{"compound": "C5H6N3NaO7", "space_group": "P21/m", "system": "(101) surface, ending in Na over H2N", "method": "r2SCAN+rVV10", "tensile surface stress averaged over directions [N/m]": -0.1}
{"compound": "(10-11)-oriented LaGaN surface", "space_group": "R-3m, #166", "system": "Ga termination above N", "method": "r2SCAN", "tensile surface stress averaged over directions [N/m]": 1.5}
{"compound": "(110)-oriented TmNiBi surface", "space_group": "F-43m, #216", "system": "TmNiBi termination above TmNiBi", "method": "r2SCAN", "remark": "4f levels left out", "tensile surface stress averaged over directions [N/m]": 1.1}
{"compound": "(0001)-oriented SrZn2Sb2 surface", "space_group": "P-3m1, #164", "system": "Zn termination above Sb", "method": "r2SCAN+rVV10", "tensile surface stress averaged over directions [N/m]": 0.3}